Calculated properties

According to DFT-PBEsol, GeSiO4 (I41md) (-1% biaxial strain in the (001) plane) has a volume of 8.5 Å³/atom.

According to PET-OMat-S (machine-learned potential), ZrTiSi4 (F222) (at 2.5 GPa) has a volume of 15.2 Å³/atom.

According to DFT-PBEsol, MgCd₄O₅ (Cm) (+2% uniaxial strain along [010]) has a volume of 15.2 Å³/atom.

At the WC level, Sn₃SSeTe (P3m1) shows a volume of 26.7 Å³/atom.